Calculated properties

When the reaction NH2* + H2O → OH* + NH3 (surface group's replacement) on amorphous Si2N2O with 1.7 NH2, 3.4 OH and 3.4 NH per nm² (1.18 nm² surface cell) is calculated with r2SCAN+rVV10 (remark: its edge-sharing tetrahedra may be unusually reactive; one patch of a glass that a learned potential made), the final length of the Si-O bond formed in the reaction is 1.62 Å.